DFT results

| crystal | space group | system | theory | remark | result |
|---|---|---|---|---|---|
| 2H-MoSe2 | P63/mmc | B on Mo's site, in the growth that favours it most, with chemical potentials relative to the elements of -0.44 eV for B and -2.2 eV for Mo | r²SCAN+rVV10 with HSE06 band edges | not checked against measurements | defect formation energy ΔHD,q (q = -2, EF = EV) 4.91 eV; defect formation energy ΔHD,q (q = -3, EF = EV) 6.34 eV |
| HfO2 | Pca21 | In on Hf's site, in the growth that favours it most, with chemical potentials relative to the elements of -2.98 eV for In and -9.15 eV for Hf | r²SCAN with HSE06 band edges + a polaron self-interaction correction | not checked against measurements | defect formation energy ΔHD,q (q = 0, EF = EV) 2.00 eV |